Formula	Symmetry	Theory	Largest spin magnetic moment in an atom-centered sphere [Bohr magnetons]
Ge3La4Ni	Pmm2, #25	r2SCAN	0.15